crystal, symmetry, method, result, experiment
NbWGeSi3(101) slab, P4mm, r²SCAN, surface formation energy 2.04 J m-2, -
AlF3, Cmcm, Boltzmann equation in r2SCAN, "wave-like tunneling fraction of the lattice thermal conductivity at room temperature from the Boltzmann transport equation with r2SCAN 8.51 %; r2SCAN Boltzmann-transport lattice thermal conductivity anisotropy (highest/lowest direction) at room temperature 1.54; lowest directional κ_L at room temperature (r2SCAN, phonon BTE) 8.71 W/m-K; r2SCAN BTE mode-averaged phonon linewidth normalized by frequency at room temperature 1.18 %; κ_l,avg at room temperature (r²SCAN) 10.7 W/m-K", "AlF3 (phase not stated): thermal conductivity = 0.31 W/(m K) (cross-plane, 0.194-0.544 um film on sapphire)"
TlLaW2O8, C2/c, r2SCAN+rVV10, theoretical electronic band gap 3.85 eV, -
MgHf2ZrN4, P4/mmm, "r2SCAN, from the optical spectrum", free-carrier plasma frequency ω_p 6.57 eV, -